Calculated properties

r²SCAN+U+rVV10 gives Cs2AgVCl6 (C2/m, monoclinic) a NN V–Cl separation of 2.41 Å, a NN Ag–Cl separation of 2.68 Å and a NN Cs–Cl separation of 3.57 Å.

DFT (r2SCAN) gives Ga2Se2S (Cc, monoclinic) a NN Ga–S separation of 2.33 Å and a NN Ga–Se separation of 2.33 Å.

DFT (r2SCAN) predicts that Ca2ZnGa4Al3 (P-4m2, tetragonal) has a NN Ga–Al separation of 2.48 Å, a NN Zn–Ga separation of 2.60 Å and a NN Ca–Ga separation of 3.25 Å.

DFT (r2SCAN) predicts that Ba6Rh2Te (P-31m) has a NN Ba–Rh separation of 3.08 Å and a NN Ba–Te separation of 3.54 Å.

DFT (r2SCAN) predicts that Zr3TaFe8 (R3m, rhombohedral) has a distance between nearest iron atoms of 2.46 Å, a NN Zr–Fe separation of 2.87 Å and a NN Ta–Fe separation of 2.89 Å.

r²SCAN+rVV10 predicts that Ba12RhAu5 (C2/m, monoclinic) has a NN Ba–Rh separation of 3.05 Å and a NN Ba–Au separation of 3.21 Å.

DFT (r2SCAN) predicts that Cr2IrAl2B2 (Cmmm, orthorhombic) has a distance between nearest boron atoms of 1.76 Å, a NN Cr–B separation of 2.17 Å, a NN Al–B separation of 2.24 Å and a NN Ir–Al separation of 2.57 Å.

r²SCAN+rVV10 gives CuSO3 (C2/m, monoclinic) a NN S–O separation of 1.52 Å and a NN Cu–O separation of 1.93 Å.

DFT (r2SCAN) predicts that Sr3IrO6 (P1, triclinic) has a NN Ir–O separation of 1.88 Å and a NN Sr–O separation of 2.33 Å.

r²SCAN+U gives NiP4O11 (P2_1/c, monoclinic) a NN P–O separation of 1.46 Å and a NN Ni–O separation of 2.00 Å.

DFT (r2SCAN) predicts that YPt2Zn2 (P2_1/m, monoclinic) has a NN Pt–Zn separation of 2.52 Å and a NN Y–Pt separation of 2.91 Å.

r²SCAN+rVV10 gives Sr2AuP2 (C2/m, monoclinic) a distance between nearest phosphorus atoms of 2.25 Å, a NN Au–P separation of 2.46 Å and a NN Sr–P separation of 3.05 Å.

DFT (r2SCAN) predicts that Mg2Ti (P-3m1, trigonal) has a distance between nearest titanium atoms of 2.79 Å, a distance between nearest magnesium atoms of 3.07 Å and a NN Mg–Ti separation of 3.07 Å.

DFT (r2SCAN) predicts that V2Pt3 (I4/mmm, tetragonal) has a NN V–Pt separation of 2.66 Å and a distance between nearest platinum atoms of 2.72 Å.

DFT (r2SCAN) predicts that Ca3Au14Bi (P3m1, trigonal) has a distance between nearest gold atoms of 2.75 Å, a NN Ca–Au separation of 3.20 Å and a NN Au–Bi separation of 3.26 Å.

DFT (r2SCAN) gives YAl6 (P4/nbm, tetragonal) a distance between nearest aluminum atoms of 2.51 Å and a NN Y–Al separation of 3.15 Å.